Computed values

## CsAuI6 [#2]
r2SCAN+rVV10 results
volume per atom: 41.6 A^3/atom

## Sr2CuO2IBr [#107]
r2SCAN+rVV10 results
volume per atom: 21.2 A^3/atom